Calculated properties

We ran r2SCAN+rVV10 on W₅O₁₂ (space group Aem2, No. 39) (partner: Pd(001)) and found that its W_ad on Pd(001) (r²SCAN+rVV10) is 1.01 J/m².